Calculated properties

We ran DFT-r2SCAN on Pt2AgZn3 (space group P4/mmm) and found that its EFG tensor eigenvalue V$_{zz}$ for Pt is 16.0 ×10²¹ V/m² and its asymmetry parameter of the electric field gradient at Pt is 0.00.
When B on C's site in C (space group Fd-3m) (in the growth that favours it most) is calculated with r2SCAN with HSE06 band edges, the formation energy E$_{f}$ of the defect with charge 0 for a Fermi level at the top of the valence band is 2.01 eV and the formation energy E$_{f}$ of the defect with charge -1 for a Fermi level at the top of the valence band is 2.29 eV.
When CsHgUBr6 (space group P-31c) is calculated with r2SCAN+U, the EFG tensor eigenvalue V$_{zz}$ for Hg is 2.17 ×10²¹ V/m² and the asymmetry parameter of the electric field gradient at Hg is 0.01.
When MnRh4Ge2 (space group R-3m) is calculated with r2SCAN + spin-orbit coupling, the Mn orbital magnetic moment (spin quantization axis along c) is 0.022 μ_B and the Mn orbital magnetic moment (spin quantization axis along a) is 0.024 μ_B.